Task: estimate the optB86b-vdW result for a bilayer of GaSe-type GaInS2 (S-Ga-In-S from the bottom) on GaSe midway between AbbA BaaB and AbbA CbbC stacking (sites labeled bottom to top, uppercase for anions and lowercase for cations, strained to the same lattice parameter) (remark: not checked against measurements; sensitive to the choice of valence shells).
Answer: ΔE w.r.t. AbbA BaaB stacking 13.56 meV per unit cell and van der Waals gap (distance between facing atomic planes) 3.255 angstrom

Task: estimate the r2SCAN+rVV10 result for the reaction Co(dmae)* + Cl* → Co vacancy + CoCl(dmae)(g) (dmae = 2-dimethylaminoethoxide) at a top Co atom (originally bonded to 5 Cl) on CoCl$_2$ surface with (10$\bar{1}$4) orientation (1.49 nm² surface cell) (remark: not checked against measurements; its electronic state is in doubt).
Answer: desorption energy (E$_{des}$) of the etch product 3.29 eV

Task: estimate the r2SCAN+rVV10 result for Hf$_{0.5}$Zr$_{0.5}$O$_2$ + 12.5 at.% Al (cation basis), orthorhombic Pbca, antipolar, with 3.12% of O sites empty to balance the dopant charge (Hf$_{14}$Zr$_{14}$Al$_4$O$_{62}$ SQS supercell, one configuration, matched to the polar phase's (001) plane at 0% biaxial strain, own lowest-energy orientation).
Answer: average volume per cation 32.73 Å^3 and average biaxial film stress σ$_f$ (compressive negative) 2.7 GPa

Task: estimate the r2SCAN+rVV10//rev-vdW-DF2 result for RhCl(CO)$_2$* dissociation into RhCl(CO)* and CO* on Cl-precovered Rh(211) (5.6 Cl/nm²) (surface cell area 1.07 nm²) (remark: the same calculation in rev-vdW-DF2 missed its lab check on clean surfaces' barriers; the layer rearranges into a higher form than its reference, and a lower one may exist; the slab's lower magnetic state isn't used).
Answer: activation energy from the adsorbed reactant 0.35 eV and transition-state energy relative to that on the clean surface, both referenced to the gas phase 1.55 eV

Task: estimate the ωB97M-V/C-PCM//B3LYP-D4 result for the aqueous oxidation of the Si-Si bond of SiH(OH)-SiH2 in the ring SiH(OH)(SiH2)5 (a cluster model of amorphous silicon) by H2O2 (3 more waters included explicitly, 1 mol dm⁻³ etchant, oxidation proceeds stepwise) (remark: this method missed its lab check).
Answer: Gibbs free energy of the reactant complex relative to the separated reactants at 25 °C 21.4 kJ mol⁻¹, ΔG‡(TS1) relative to separated reactants (Si–O formation + 3 H transfers, 25 °C) 96.0 kJ mol⁻¹, Gibbs free energy change for forming the intermediate adduct from the separated reactants at 25 °C 70.2 kJ mol⁻¹, G$_{rel}$ of TS2 (Si–O formation, Si–Si and O–O scission, 2 × H transfer, 25 °C, zero at isolated reactants) 86.2 kJ mol⁻¹ and G(product complex) − G(separated reactants) at 25 °C -500.1 kJ mol⁻¹

Task: estimate the PBE0-D3(BJ)/SMD//B3LYP-D4 with no outer waters result for the aqueous conversion of [Fe(C6H15NO3)(H2O)5]³⁺ (octahedral, sextet, ligand bound by 1 alcohol O, protonated at alcohol O ×2 and amine N) to [Fe(C6H16NO3)(OH)(H2O)4]³⁺ (octahedral, sextet, ligand bound by 1 alcohol OH, protonated at alcohol O ×2, amine N and coordinated alcohol O) (balanced by liquid water; ligand, in any protonation state: triethanolamine) (remark: not checked against measurements).
Answer: ΔG° at 25 °C 19.3 kJ mol⁻¹

Task: estimate the DFT-r2SCAN result for an O atom (bonded to 2 In and 2 Zn; 3.83 Å from the defect) at an O vacancy holding two H (charge +2; as one H on metal and a hydroxyl; the missing O was bonded to 3 In and 1 Zn; nearest metals Zn at 1.7 Å, In at 2.0 Å, In at 2.6 Å, In at 3.0 Å and In at 3.6 Å) in amorphous In-Zn oxide (In:Zn = 1:3) (remark: such values missed their lab check; a learned potential made the glass).
Answer: NQCC C_Q for ¹⁷O 2.29 MHz and η$_Q$ 0.48

Q: What does binary-encounter-Bethe (BEB) theory on G0W0 levels//ωB97X-D3(BJ) give for gaseous AlH2(SiMe3) (name: dihydrido(trimethylsilyl)aluminium) (remark: not checked against measurements)?
A: The total cross section for ionization by electron impact at 70 eV is 17.7 Å², the total cross section for ionization by electron impact at 100 eV is 16.6 Å², the total cross section for ionization by electron impact at 200 eV is 12.5 Å², the total cross section for ionization by electron impact at 500 eV is 7.03 Å² and the total cross section for ionization by electron impact at 1000 eV is 4.19 Å².

Q: What does HSE06 on r2SCAN geometries give for an O atom (bonded to 1 Ga and 2 Zn at 1.83 to 2.00 Å) in amorphous gallium zinc oxide with an atomic Ga:Zn ratio of 1:5 (quenched structure 4, no defects) (remark: such values missed their lab check; a learned potential made the glass)?
A: The NQCC C_Q for ¹⁷O is 4.28 MHz.

Q: What does PBEsol ΔSCF on HSE06 geometries give for an Al atom (bonded to 4 O at 1.73 to 1.86 Å; 1.9 Å from the defect's centre; 0.2 Å into the amorphous InGa3Zn2O8 from the interface) at N on O's site with added H (charge +4; spin moment 2 μB; 0.4 Å into the amorphous InGa3Zn2O8 from the interface) in a stack of amorphous Al2O3 on amorphous InGa3Zn2O8 (remark: atoms' shifts narrowly missed their lab check; one small model of the interface; includes a wider rearrangement of the stack; an unsure alignment; the frozen core made Al's shifts 12% off in test molecules; includes this model's interface dipole)?
A: The ΔE$_{init}$(Al 2p) relative to the mean binding energy inside defect-free a-Al$_2$O$_3$ is 0.31 eV and the Al 2p final-state shift, referenced to the mean peak position in the interior of the pristine amorphous Al$_2$O$_3$ is -0.12 eV.

Q: What does r2SCAN+rVV10 with HSE06 band edges give for the C interstitial (C$_\text{i}$) in Al$_2$SbAs [P$\bar{4}$m2, tetragonal] (ordered alloy, under the most favorable growth conditions for the defect, Δμ_C = 0 eV relative to the elemental phase) (remark: a lower state may be missing; not checked against measurements)?
A: The defect formation energy of the +2 charge state for E$_F$ at the valence band edge is 3.76 eV, the defect formation energy of the +1 charge state for E$_F$ at the valence band edge is 3.43 eV, the defect formation energy of the 0 charge state for E$_F$ at the valence band edge is 3.69 eV, the defect formation energy of the -1 charge state for E$_F$ at the valence band edge is 4.68 eV, the defect formation energy of the -2 charge state for E$_F$ at the valence band edge is 6.20 eV and the midgap formation energy is 3.69 eV.

Q: What does DFT-r2SCAN give for an O atom (bonded to 3 Ga; 3.79 Å from the defect) at an O vacancy holding one H (charge +1; as H on metal; the missing O was bonded to 3 Ga; nearest metals Ga at 1.8 Å, Ga at 1.8 Å, Ga at 2.0 Å, Zn at 2.9 Å and Ga at 3.0 Å) in amorphous gallium zinc oxide with an atomic Ga:Zn ratio of 5:1 (remark: such values missed their lab check; a learned potential made the glass)?
A: The NQCC C_Q for ¹⁷O is 5.45 MHz and the η$_Q$ is 0.87.

Task: estimate the LAK on r2SCAN geometries result for an O atom (bonded to 3 In and 1 Ga; 3.42 Å from the defect) at interstitial H (charge -1; as a hydroxyl; nearest metals In at 2.4 Å, Ga at 2.4 Å, Ga at 2.5 Å, Ga at 2.8 Å and Ga at 3.1 Å) in amorphous In-Ga oxide (In:Ga = 1:1) (remark: such values missed their lab check; a learned potential made the glass; it may ionize in a larger cell; metals trap two of the electrons, and in HSE06 such forms are almost never as stable as charge +1).
Answer: NQCC C_Q for ¹⁷O 2.99 MHz

Q: What does r2SCAN molecular dynamics give for one impact of a neutral 25 eV Ne atom on bromine-terminated silicon (100) in the 2×1 reconstruction (one Br at each end of every dimer) (normal incidence, impact parameter 0.93 Å to Br (2.1 Å above the top) and 0.70 Å to Si (at the top), slab at 0 K, depths below the host's highest atom, negative above it) (remark: one trajectory, not a mean)?
A: The projectile d$_{NN}$ (t = 25.3 fs) is 2.11 angstrom, the projectile d$_{NN}$ (t = 30.5 fs) is 2.59 angstrom, the projectile d$_{NN}$ (t = 68.4 fs) is 2.01 angstrom, the projectile d$_{NN}$ (t = 113.5 fs) is 2.30 angstrom, the projectile d$_{NN}$ (t = 165.4 fs) is 2.82 angstrom and the projectile d$_{NN}$ (t = 208.8 fs) is 3.68 angstrom.

Q: What does r2SCAN-D4//ωB97X-D3(BJ) give for the gas-phase reaction WO(OH)Cl₃ + H₂O → WO(OH)₂Cl₂ + HCl (remark: the same calculation in ωB97M-V missed its lab check on activation energies; the saddle lies below the separated products)?
A: The activation enthalpy at 298 K relative to the separated reactants on the singlet surface is -14.9 kJ mol⁻¹.

Q: What does DFT-r2SCAN give for Ni on C's site in C [Fd-3m] (charge +2) (remark: such values missed their lab check; one k-point can split like atoms by about 0.3 eV)?
A: The initial-state C 1s core-level binding energy shift relative to the pristine crystal, averaged over 3 atoms at 1.8 Å from the defect center (lower value of 2 inequivalent site types at that distance) is 1.82 eV, the initial-state C 1s core-level binding energy shift relative to the pristine crystal for an atom 1.8 Å from the defect center (higher value of 2 inequivalent site types at that distance) is 1.88 eV, the initial-state C 1s core-level binding-energy shift relative to the perfect crystal, averaged over 9 atoms 2.5 Å from the defect center is 1.70 eV and the initial-state C 1s core-level binding-energy shift relative to the perfect crystal, averaged over 2 atoms 2.6 Å from the defect center is 1.68 eV.